Relaxed structures from a DFT study of the gas-phase silylation MoI4 + SiHCl3 → Mo(SiCl3)I3 + HI

They can include metastable forms and fragments. Learned potentials proposed many of the starting structures.

A free molecule (3 Cl, 3 I, 1 Mo and 1 Si atoms, triplet), relaxed in ωB97X-D3(BJ):
8
pbc="F F F"
Mo -0.599 0.934 0.922
Cl 0.138 -2.573 -0.028
Si 0.409 -0.638 -0.627
Cl -0.39 -0.474 -2.501
Cl 2.423 -0.338 -0.807
I -2.914 -0.021 0.621
I 0.83 0.166 2.853
I 0.104 2.944 -0.432

A free molecule (3 Cl, 3 I, 1 Mo and 1 Si atoms, singlet), relaxed in ωB97X-D3(BJ):
8
pbc="F F F"
Mo 1.065 -0.9 0.349
Cl -1.069 0.661 -2.253
Si -0.726 0.616 -0.238
Cl -0.294 2.53 0.337
Cl -2.491 0.106 0.659
I -0.137 -2.895 -0.604
I 0.89 -0.428 2.82
I 2.762 0.309 -1.07

The reactants' complex (3 Cl, 1 H, 4 I, 1 Mo and 1 Si atoms, triplet), relaxed in ωB97X-D3(BJ):
10
pbc="F F F"
Mo -0.795 1.856 1.119
I -2.556 1.003 -0.487
I 1.429 2.005 -0.079
I -1.457 4.147 1.963
I -0.584 0.263 3.078
Cl 0.332 -0.787 -2.737
Si 0.736 -1.799 -1.029
H 0.026 -1.197 0.101
Cl 2.733 -1.767 -0.683
Cl 0.135 -3.724 -1.245
